DFT results

Calculations on an O atom (bonded to 1 Ga and 3 Zn; 3.86 Å from the defect) at an O vacancy holding one H (charge +1; as H on metal; the missing O was bonded to 2 In and 2 Ga; nearest metals Ga at 1.8 Å, In at 2.1 Å, Ga at 2.3 Å, In at 2.5 Å and In at 3.6 Å) in amorphous InGaZnO4 (cooled at 270 K/ps) with LAK on r2SCAN geometries (remark: such values missed their lab check; a learned potential made the glass) yield an oxygen-17 quadrupolar coupling C_Q of 2.53 MHz.